Computed values

HISS predicts that the tetragonal Zn$_5$Pd$_4$Rh(101) surface (space group P4/mmm, No. 123) (film 11.9 angstroms in thickness) has a work function of 4.20 eV.
LDA gives the orthorhombic Pt$_2$Mo(001) surface (space group Immm, No. 71) (film 12.4 angstroms in thickness) a work function of 5.46 eV.
GGA-PBEsol gives the (100) surface of Pd6Cu2Ge (space group C2/m) (8.0 Å film) a work function of 4.71 eV.
r²SCAN predicts that the rhombohedral ZrHfCS(11-20) surface (space group R3m, No. 160) (film 8.4 angstroms in thickness) has a work function of 3.49 eV.